Computed values

MgZn2O3 (I-4m2), +1.5% strain applied along the [001] axis by PBE+D3(BJ) → volume 12.1 Å³ per atom
Ta2WCN2 (P-6m2) by r2SCAN (remark: doubtful) → resistivity from phonons at 300 K (in the basal plane) 69.63 μΩ cm, resistivity from phonons at 300 K (along c) 417.9 μΩ cm, electron-phonon coupling constant λ 0.466, electrons' mean free path at 300 K 5.046 nm